First-principles data

Within DFT (PBEsol), rhombohedral La$_4$ZrSi$_2$O$_{12}$ in R-3, #148 (remark: doubtful: the cell and its end members may not have kept one structure) is found to have an energy of mixing ΔE$_{mix}$ (reference states: La$_4$Zr$_3$O$_{12}$ and La$_4$Si$_3$O$_{12}$, both in space group R-3) of 6.993 meV/atom.